Computed values

Crystal; Symmetry; Case; Theory; Remark; Result
Te-substitutional F in freestanding ML 2H-WTe₂; -; -; r²SCAN+rVV10 + SOC; such values missed their lab check; "transition level above valence band (-1/-2) 1.47 eV; transition level below conduction band (-1/-2) -0.62 eV; transition level relative to the vacuum level (-1/-2) -3.12 eV"
anatase (titanium(IV) oxide); -; substitutional Sb on the Ti site (Sb_{Ti}); DD-RSH-CAM; "not converged with the cell's size; a charge may not be stable; this method missed its lab check"; "transition level above valence band (+1/-1) 4.64 eV; transition level below conduction band (+1/-1) 0.02 eV"
LiNbO3-type lithium metatantalate; -; substitutional C on the Li site (C_{Li}); HSE; the host's gap is unsure; "transition level above valence band (+3/+1) 4.20 eV; transition level below conduction band (+3/+1) 1.29 eV"
zirconium(IV) oxide; P4₂/nmc, #137; substitutional Ru on the Zr site (Ru_{Zr}); HSE; "less sure for a partly filled d or f shell; the host's gap may be too narrow"; "transition level above valence band (+4/+1) 1.44 eV; transition level below conduction band (+4/+1) 4.30 eV; transition level above valence band (+1/0) 2.34 eV; transition level below conduction band (+1/0) 3.40 eV; transition level above valence band (0/-1) 3.11 eV; transition level below conduction band (0/-1) 2.63 eV"
2H-moly disulfide; -; substitutional C on the Mo site (C_{Mo}); DD-RSH-CAM; -; "transition level above valence band (0/-1) 0.48 eV; transition level below conduction band (0/-1) 0.99 eV; transition level above valence band (-1/-2) 1.15 eV; transition level below conduction band (-1/-2) 0.31 eV"
beta-trisilicon tetranitride; -; interstitial Ta atom (Taᵢ); HSE; "a lower state may be missing; spin-orbit coupling matters here, and is left out; less sure for a partly filled d or f shell; the host's gap may be too narrow; this method missed its lab check"; "transition level above valence band (0/-1) 5.20 eV; transition level below conduction band (0/-1) 0.57 eV"
alpha-quartz SiO2; P3221; interstitial H next to interstitial O, in its lowest form at each charge; r²SCAN; not checked against measurements; "transition level above valence band (0/-1) 2.01 eV; pressure coefficient of the transition level's height above the valence band (0/-1) 21 meV/GPa; pressure coefficient of the transition level's depth below the conduction band (0/-1) 72 meV/GPa"
cubic Sc2O3; Ia-3; interstitial Zn; DD-RSH-CAM; "a lower state may be missing; a charge may not be stable; the host's gap may be too wide; this method missed its lab check"; "transition level above valence band (0/-1) 6.32 eV; transition level below conduction band (0/-1) 0.96 eV; transition level above valence band (-1/-2) 6.37 eV; transition level below conduction band (-1/-2) 0.90 eV"
indium gallium zinc oxide; P2/m, #10; interstitial N atom (Nᵢ), ordered cations, spin moment of 0 μB in the +5 charge state and 1 μB in the +4 charge state; DD-r²SCAN; "one charge is never the lowest (negative U); an unsure charge correction"; "transition level above valence band (+5/+4) 0.70 eV; transition level below conduction band (+5/+4) 3.38 eV"
ordered In₀.₁₂₅Al₀.₈₇₅N; Cm, #8; substitutional B on the N site (B_{N}), ordered-alloy cell, site 2a, Al coordination number 4, mean interatomic distance to these Al atoms 1.94 Å; G0W0 from r²SCAN + r²SCAN relaxation energies; "the host's gap may be too narrow; not converged with the cell's size; not checked against measurements"; transition level above valence band (-1/-2) 3.73 eV
monoclinic hafnium(IV) oxide; -; substitutional C on the O site next to substitutional Si on the Hf site (C_{O}–Si_{Hf}), most stable geometry for each charge state; DD-r²SCAN; "its two charges lie on unlike sites or axes; not checked against measurements"; "transition level above valence band (+2/-2) 3.86 eV; pressure coefficient of the transition level's height above the valence band (+2/-2) 18 meV/GPa; pressure coefficient of the transition level's depth below the conduction band (+2/-2) -10 meV/GPa"
N_S in free-standing monolayer penta-PdS₂; -; -; r²SCAN+rVV10; such values missed their lab check; "transition level above valence band (+1/0) -0.15 eV; transition level below conduction band (+1/0) 1.58 eV; transition level relative to the vacuum level (+1/0) -5.90 eV; transition level above valence band (0/-1) 1.61 eV; transition level below conduction band (0/-1) -0.17 eV; transition level relative to the vacuum level (0/-1) -4.14 eV"